[HSE] amorphous HfO2 on amorphous SiO2, Si atom (bonded to 4 O at 1.59 to 1.70 Å; 2.7 Å from the defect's centre; 1.6 Å into the amorphous SiO2 from the interface) at an O vacancy with added 2 H (charge +4; 0.3 Å into the amorphous HfO2 from the interface) in a stack (remark: one small model of the interface; includes a wider rearrangement of the stack; an unsure alignment; the passivant doesn't stay bonded at the defect): IAO partial charge on Si in the ground state = 1.79 e
[HSE06 + one-dimensional multiphonon theory] silicon (Si), Sn_{Si}–Al_{Si} complex, total magnetization (μB): 1 for q = 0, 0 for q = -1 (remark: the pair isn't bound at some charges; from an extrapolated curve; near or past the s-wave limit, so it only shows fast capture; such values missed their lab check badly, and real capture can be far faster): hole trapping cross-section at 300 K, direct multiphonon mechanism, trap charge -1 before capture = 4e-13 cm², hole trapping cross-section at 150 K, direct multiphonon mechanism, trap charge -1 before capture = 6.5e-13 cm², hole trapping cross-section at 450 K, direct multiphonon mechanism, trap charge -1 before capture = 2.9e-13 cm², Cp (300 K, direct multiphonon capture, defect charge q = -1 before capture) = 6.2e-06 cm³/s, thermal activation energy of σp near 300 K, hole capture by the defect in charge state -1 = -0.02 eV
[r2SCAN ΔSCF] cubic yttrium(III) oxide in Ia-3, #206, Ge_{Y}–Ge_{Y} complex, charge -2, on the Y site with 6 O at 2.25 to 2.33 Å and the Y site with 6 O at 2.28 Å, atom: O with 1 Ge at 1.86 Å and 2 Y at 2.18 to 2.44 Å, 1.9 Å from the defect (remark: such values missed their lab check): change in oxygen 1s binding energy from its perfect-crystal value = -0.89 eV, initial-state contribution to the O 1s core-level shift relative to the perfect crystal = -0.66 eV, final-state contribution to the O 1s core-level shift relative to the perfect crystal = -0.23 eV
[r²SCAN] fluorine-on-oxygen substitutional defect in amorphous indium-gallium-zinc oxide (In:Ga:Zn molar ratio of 2:1:2), O site originally coordinated by Zn (2.01 Å) and three In (2.08, 2.19 and 2.24 Å) (remark: a learned potential made the glass; not checked against measurements; one site in one model): Fermi level, counted upwards from the conduction band minimum, at which the ion takes two electrons and parts into a neutral O vacancy and a distant ion (charge +1) = 0.77 eV
[PBEsol ΔSCF on r2SCAN+rVV10 geometries] bare GaN(10-10), S atom (bonded to H and C, and to Ga of the surface) of intact adsorbed EtSH, coverage 1.01 per nm² (remark: its lab check passed, but had no case like this; at best metastable, as a reacted form is lower): S 2p3/2 binding energy (referenced to the vacuum level of the adsorbate-free surface, calibrated to one measured line) = 169.37 eV
[r²SCAN] antipolar orthorhombic (Pbca) HfO2 co-doped with 6.25 cat.% Al and 6.25 cat.% V, relaxed lattice parameters and positions (zero stress), one Hf28Al2V2O64 SQS, no configurational averaging (remark: not checked against measurements): shortest pseudocubic lattice parameter = 4.957 angstrom, intermediate pseudocubic lattice constant = 5.035 angstrom, longest cell edge in the pseudocubic setting = 5.184 angstrom
[DFT-LDA] layered hexagonal AlN alloyed with Mg and Ti (16.7% and 16.7% of the cation sublattice, respectively), flat layers imposed, in-plane cell vectors of the wurtzite phase's (0001) plane scaled by -1% biaxial strain, one special quasi-random Al32Mg8Ti8N48 cell (remark: not checked against measurements): energy relative to the wz film = 289.0 meV per formula unit
[r²SCAN] Mg at the Σ13 (510)[001] symmetric tilt grain boundary in bcc Mo, substituting for Mo, 3.95 solute atoms per nm²: minimum Mg-Mo internuclear distance = 3.00 angstrom, d_min(Mg-Mg) = 3.15 angstrom, Bader partial charge on the Mg solute = 1.53 e, GB expansion along the plane normal, referenced to the clean GB = 0.19 angstrom
[PBEsol on HSE06 geometries] aluminum nitride (AlN), point defect Cr_{Al}, charge +1, spin 1, about C3v symmetry, nucleus: N with 1 Cr at 1.89 Å and 3 Al at 1.93 Å, 1.89 Å from the atom with the most spin: ¹⁴N isotropic hyperfine coupling constant = -3.02 MHz, nitrogen-14 anisotropic hyperfine parameter (A∥ − a)/2 = -0.96 MHz, e²Qq/h (¹⁴N) = 0.75 MHz, site spin magnetisation (Voronoi-cell integration) = 0.022 electrons
[PBE0-D3(BJ)//ωB97X-D3(BJ)] gaseous Mo(SiBrCl2)Br3 (remark: the singlet is spin-contaminated, so the true gap may be twice this): relative energy of the singlet (triplet taken as zero) = 33.9 kJ/mol
[HSE] HfZrO4 in Pc, Sc on Hf's site next to Y on Hf's site, polar orthorhombic phase, Hf and Zr in alternate (001) planes, charge -1, spin 1/2, about C1 symmetry, nucleus: O with 2 Hf at 2.05 to 2.13 Å and 1 Zr at 2.17 Å, 4.96 Å from the atom with the most spin (remark: this charge is never the stable one): ¹⁷O isotropic hyperfine coupling constant = -3.90 MHz, electron–nuclear dipolar coupling constant T for ¹⁷O (A∥ = A_iso + 2T) = -4.28 MHz, ¹⁷O NQCC = 1.25 MHz, EFG asymmetry parameter η = 0.53, site spin magnetisation (Voronoi-cell integration) = 0.024 electrons, net s-electron spin within the atom's projector augmented-wave sphere = 0.001 electrons
[HSE06 (relaxed in HSE06)] F-for-O substitution in amorphous Ga-Zn oxide with 5 Ga to every 1 Zn, on a threefold-coordinated O site with Ga neighbors at 1.85, 1.86 and 1.96 Å in the pristine host (remark: a learned potential made the glass; not checked against measurements; one site in one model; one of its charges may have a lower form; may include the glass's own relaxation; includes a lasting rearrangement of the glass): (+/−) defect level below the bottom of the conduction band = -0.32 eV
[HSE] 4H-silicon carbide, point defect Ag_{Si}, 4H polytype, hexagonal silicon site, q = -1, 2 unpaired spins (remark: rough, as its electronic state depends on the k-points; the force constants are rough): k_stretch(Ag–C) for the nearest C = 8.4 eV/Å², Ag–C stretching force constant for the 2nd to 4th nearest C atoms = 6.7 eV/Å²
[G0W0@ωB97X-D3(BJ)//ωB97X-D3(BJ)] gaseous MgCl(OtBu), name: (tert-butoxo)chloromagnesium (remark: not checked against measurements): vertical ionization energy from occupied level 8 (counted from the HOMO, degenerate levels as one) = 15.3 eV, vertical ionization energy from occupied level 9 (counted from the HOMO, degenerate levels as one) = 15.8 eV, vertical ionization energy from occupied level 10 (counted from the HOMO, degenerate levels as one) = 18.3 eV, vertical ionization energy from occupied level 11 (counted from the HOMO, degenerate levels as one) = 22.3 eV, vertical ionization energy from occupied level 12 (counted from the HOMO, degenerate levels as one) = 24.1 eV, vertical ionization energy from occupied level 13 (counted from the HOMO, degenerate levels as one) = 24.5 eV
[r2SCAN molecular dynamics] dimerized Si0.5Ge0.5(100) (2×1) precovered with one H per dimer atom and loaded with an additional 3.3 HCl per nm², recoil ejection of H from the surface, single trajectory, H bonded to 1 surface Ge atom and 2.10 Å lower than the highest atom, given 3.337 eV of kinetic energy along the outward normal, 1.22 nm² supercell, T = 0 K: E_kin,⊥ of the H atom at 2.26 fs = 2.31 eV, E_kin,⊥ of the H atom at 5.26 fs = 1.00 eV, E_kin,⊥ of the H atom at 9.77 fs = 0.45 eV, E_kin,⊥ of the H atom at 16.15 fs = 0.23 eV, E_kin,⊥ of the H atom at 24.37 fs = 0.14 eV
[RPBE//r2SCAN+rVV10] β-ZrF4 (100) surface, reaction Zr(CH3COO)3* + F* → Zr vacancy + ZrF(CH3COO)3(g) at a top Zr atom (originally bonded to 6 F), simulation cell with a 1.54 nm² cross-section parallel to the surface (remark: not checked against measurements): desorption energy of the etching product = 0.52 eV